Calculated properties

## rhombohedral BiRu$_3$SbTi$_2$ (R3m), 2/2 superlattice
DFT-r2SCAN results
volumetric mass density: 9.989 g/cm3
mean NN distance: 2.661 Å
a-axis lattice constant: 4.420 Å
c: 43.02 Å
average bond length from Sb to its 11 closest atoms: 2.874 Å
average bond length from Bi to its 11 closest atoms: 2.911 Å